La₃B₂N₃ (P2/m, No. 10) by DFT (r2SCAN) -> ⟨q_Bader⟩(La) 1.74 e, ⟨q_Bader⟩(B) 0.39 e, ⟨q_Bader⟩(N) -2.00 e